Simulation summary

| Formula | Space group | Case | Functional | Average volume per atom [Å³/atom] |
|---|---|---|---|---|
| Cd2Zn6SeS5Te2 | Cmm2 | biaxially strained by -1% in the (001) plane | Stillinger-Weber (force field) | 23.4 |